At the RPBE level, Th diffusion along the Σ5 (001) twist grain boundary in fcc Ir (remark: the same calculation in r2SCAN missed its lab check) shows a segregation energy from the energetically most favorable site in bulk iridium (negative if exothermic) of -3.25 eV.

According to r²SCAN, diffusion of F along the coincidence interface between Ir(111) and Ti-terminated TiN(111) (domain-matched at 16:13 surface unit cells, 13.9° twist, TiN carrying strains of 0.8% and 0.8%) (remark: this method missed its lab check; an idealized interface; metastable, as the host can rebuild around the defect) has a segregation energy from the energetically most favorable site in bulk iridium (negative if exothermic) of -3.01 eV.

According to r²SCAN, O diffusion along the coherent interface of Ir(111) with Ru(0001) (near-coincidence match 1:1, rotated through 0°, Ru layer strained in plane by 0.5% and 0.5%) (remark: this method missed its lab check; an idealized interface) has a segregation energy from the energetically most favorable site in bulk iridium (negative if exothermic) of -0.71 eV.